| crystal | system | method | remark | result |
|---|---|---|---|---|
| MoH(EtCp)2 adsorbed on Mo(110) | - | r²SCAN+rVV10//rev-vdW-DF2 | the same calculation in rev-vdW-DF2 missed its lab check | formation energy (against Mo(s), CH4(g) and H2(g)) 11.00 eV |
| Cl at an interstitial site in amorphous In-Ga-Zn oxide (In:Ga:Zn = 4:2:3 at. ratio) | at a site where it rests at charge -1 as a chloride ion, with Cl bonded to Zn at 2.25 Å, In at 2.73 Å, Zn at 2.74 Å, Fermi level at the conduction band minimum, against ½Cl2 | HSE06 (relaxed in HSE06) | a learned potential made the glass; not checked against measurements; one site in one model | formation energy (charge -1) -0.31 eV |
| HCO on the (111) surface of rhodium precovered with 7.9 oxygen atoms per nm² | 1.01 nm² cell | rev-vdW-DF2 | this method missed its lab check on clean surfaces; the layer rearranges into a higher form than its reference, and a lower one may exist; the search may have missed a lower arrangement of the layer | formation energy (against CH4(g), H2O(g) and H2(g)) 2.16 eV |
| F on O's site in amorphous Ga-Zn oxide (Ga:Zn = 1:5) | at an O site originally bonded to Ga at 1.80 Å, Zn at 1.89 Å, Zn at 1.98 Å, Fermi level at the conduction band minimum, against ½F2 and ½O2 | HSE06 (relaxed in HSE06) | a learned potential made the glass; not checked against measurements; one site in one model | formation energy (charge +1) -0.56 eV |
| chlorine incorporated in place of oxygen in the amorphous InGaZnO4 network | at an O site originally bonded to Ga at 1.83 Å, Ga at 1.85 Å, Zn at 1.96 Å, Fermi level at the conduction band minimum, against ½Cl2 and ½O2 | r2SCAN | a learned potential made the glass; not checked against measurements; one site in one model; in a larger cell the conduction band may take its electrons; the ion has left its site, so it's more like an interstitial near a neutral vacancy | formation energy (charge -1) 3.41 eV |
| cyclo[CCH(O)CH2CHCHCH](ads) on Ru(10-11) | - | r²SCAN+rVV10//rev-vdW-DF2 | the same calculation in rev-vdW-DF2 missed its lab check | formation energy (against H2O(g), CH4(g) and H2(g)) 5.28 eV |
| a-InGaZnO (In:Ga:Zn = 2:3:1) with one O atom replaced by N | at an O site originally bonded to Ga at 1.91 Å, Zn at 1.95 Å, Zn at 1.98 Å, In at 2.20 Å, Fermi level at the conduction band minimum, against ½N2 and ½O2 | DD-PBE0 | a learned potential made the glass; not checked against measurements, and a related check on crystals missed; one site in one model; includes a lasting rearrangement of the glass | formation energy (charge +1) 6.00 eV |
| atomic Mo adsorbed on Si-terminated hexagonal MoSi2(10-11) | - | RPBE//rev-vdW-DF2 | the same calculation in rev-vdW-DF2 missed its lab check | formation energy (against Mo(s)) 0.94 eV |
| N on O's site in amorphous In-Zn oxide (In:Zn = 2:1) | at an O site originally bonded to In at 2.09 Å, In at 2.22 Å, In at 2.25 Å, Zn at 2.47 Å, Fermi level at the conduction band minimum, against ½N2 and ½O2 | DD-PBE0 | a learned potential made the glass; not checked against measurements, and a related check on crystals missed; one site in one model | formation energy (charge +1) 3.94 eV |
| C2 adsorbed on Al-terminated RuAl(100) | - | r²SCAN+rVV10//rev-vdW-DF2 | the same calculation in rev-vdW-DF2 missed its lab check | formation energy (against CH4(g) and H2(g)) 4.26 eV |
| a-InGaZnO (In:Ga:Zn = 2:1:2) with one O atom replaced by Cl | at an O site originally bonded to Zn at 2.01 Å, In at 2.08 Å, In at 2.19 Å, In at 2.24 Å, Fermi level at the conduction band minimum, against ½Cl2 and ½O2 | HISS | a learned potential made the glass; not checked against measurements; one site in one model | formation energy (charge +1) 2.55 eV |
| CH3NCH adsorbed on the Al/Ni-terminated NiAl(110) surface | - | RPBE//rev-vdW-DF2 | the same calculation in rev-vdW-DF2 missed its lab check | formation energy (against CH4(g), NH3(g) and H2(g)) 3.28 eV |
| TiH(N(CH3)2)2Cl adsorbed on Al-terminated Al3Ti(110) | - | RPBE//rev-vdW-DF2 | the same calculation in rev-vdW-DF2 missed its lab check | formation energy (against Ti(s), CH4(g), NH3(g), HCl(g) and H2(g)) 1.66 eV |
| CH2C(CH2)NH adsorbed at the Ni-terminated (100) face of δ-Ni2Si, with axes b < a < c | - | rev-vdW-DF2 | this method missed its lab check | formation energy (against CH4(g), NH3(g) and H2(g)) 2.65 eV |
| SiHI2* on Si-terminated C54-TiSi2(111) | - | RPBE//rev-vdW-DF2 | the same calculation in rev-vdW-DF2 missed its lab check | formation energy (against HI(g), SiH4(g) and H2(g)) -1.47 eV |
| interstitial N2 molecule in a-InZnO with In:Zn = 1:2 | at a site beside a void where it rests at charge 0 as an N2 molecule, with N bonded to no metal, and N bonded to no metal, Fermi level at the conduction band minimum, against N2 gas | HSE06 (relaxed in HSE06) | a learned potential made the glass; not checked against measurements; without dispersion; one site in one model | formation energy (charge 0) 1.12 eV |
| CH3C(CH2)CH2 adsorbate on the mixed molybdenum/nitrogen termination of beta-Mo2N(001) | - | rev-vdW-DF2 | this method missed its lab check | formation energy (against CH4(g) and H2(g)) 1.95 eV |
| CH2CHC on Co/Si-terminated CoSi(100) with 15.4 preadsorbed Si atoms per nm² | 1.17 nm² cell | RPBE//rev-vdW-DF2 | the same calculation in rev-vdW-DF2 missed its lab check on clean surfaces | formation energy (against CH4(g) and H2(g)) 3.75 eV; change in adsorption energy from the clean surface (positive if weaker) -0.56 eV |
| a-InGaZnO (In:Ga:Zn = 3:1:1) with one O atom replaced by Cl | at an O site originally bonded to In at 2.06 Å, In at 2.06 Å, In at 2.17 Å, Fermi level at the conduction band minimum, against ½Cl2 and ½O2 | HISS | a learned potential made the glass; not checked against measurements; one site in one model | formation energy (charge +1) 1.06 eV |
| interstitial C near the interface of SiO2 on the polar faces of 4H-SiC | 0.9 Å into the amorphous SiO2 from interface 1, the Si face, (0001), of 4H-SiC against SiO2, bonded to 1 C + 1 O + 1 Si at charge +2, bonded to 1 C + 2 Si at charge -2, Fermi level at the VBM of 4H-SiC, against graphite | HISS | one site in one model; the defect moves or rebonds away from this site; not checked against measurements | formation energy (charge +2) -1.62 eV; formation energy (charge 0) 1.51 eV; formation energy (charge -1) 4.26 eV; formation energy (charge -2) 7.87 eV |
| CHCHCCO adsorbed on Ir(111) | - | r²SCAN+rVV10//rev-vdW-DF2 | the same calculation in rev-vdW-DF2 missed its lab check | formation energy (against CH4(g), H2O(g) and H2(g)) 4.84 eV |
| O vacancy near the interface of HfO2/SiO2 on the Si(001) substrate | 4.5 Å into the amorphous HfO2 from interface 2, the first interface of SiO2 with HfO2, at a site bonded to 3 Hf, Fermi level at the VBM of Si, against O2 molecules | HSE06 | one site in one model; a nearby site is lower; a lower state of another sort isn't counted; not converged with the cell's size; not checked against measurements | formation energy (charge +1) 5.17 eV |
| AlHBr(ads) on Al3Ta(110) with Al termination | - | rev-vdW-DF2 | this method missed its lab check | formation energy (against Al(s) and HBr(g)) -1.70 eV |
| an O vacancy holding one H in amorphous In-Ga-Zn oxide (In:Ga:Zn = 3:1:2) | mean over sites, Fermi level at the conduction band minimum, against ½O2 and ½H2 | HISS | a learned potential made the glass; not checked against measurements; some of its traps are shallow in r2SCAN, and may ionise in a larger cell | formation energy (charge -1) 4.76 eV |
| a-InGaZnO (In:Ga:Zn = 1:1:2) with one O atom replaced by N | at an O site originally bonded to Zn at 1.92 Å, Zn at 1.95 Å, In at 2.11 Å, Fermi level at the conduction band minimum, against ½N2 and ½O2 | HSE06 | a learned potential made the glass; not checked against measurements, and a related check on crystals missed; a single hole may be bound too weakly; one site in one model | formation energy (charge 0) 4.68 eV |
| fluorine substituting for oxygen in amorphous indium gallium oxide with In:Ga = 1:1 | at an O site originally bonded to Ga at 1.85 Å, Ga at 1.88 Å, Ga at 2.04 Å, Fermi level at the conduction band minimum, against ½F2 and ½O2 | r2SCAN | a learned potential made the glass; not checked against measurements; one site in one model; in a larger cell the conduction band may take its electrons | formation energy (charge -1) 2.21 eV |
| AlFI adsorbed on the Al/Rh-terminated RhAl(110) surface | - | rev-vdW-DF2 | this method missed its lab check; a pose with a barely broken bond is lower; some starts fell apart, so it may be short-lived | formation energy (against Al(s), HF(g), HI(g) and H2(g)) -4.21 eV |
| SiH2N(C(CH3)(NCH3))(CH3) adsorbed on Ru/Si-terminated CsCl-type RuSi(110) | - | rev-vdW-DF2 | this method missed its lab check | formation energy (against CH4(g), NH3(g), SiH4(g) and H2(g)) 2.00 eV |
| SiCl3 adsorbed on the (010) surface of NiSi with mixed Ni/Si termination (lattice parameters b < a < c) | - | optB88-vdW//rev-vdW-DF2 | the same calculation in rev-vdW-DF2 missed its lab check | formation energy (against HCl(g), SiH4(g) and H2(g)) -3.58 eV |
| MoH2Cp adsorbed on Si-terminated Mo5Si3(110) | - | rev-vdW-DF2 | this method missed its lab check | formation energy (against Mo(s), CH4(g) and H2(g)) 3.54 eV |
| SiH3 adsorbed on Si-terminated NiSi2(111) precovered with 3.3 acac per nm² | 1.54 nm² cell, acac: acetylacetonate | rev-vdW-DF2 | this method missed its lab check on clean surfaces | formation energy (against SiH4(g) and H2(g)) -0.47 eV |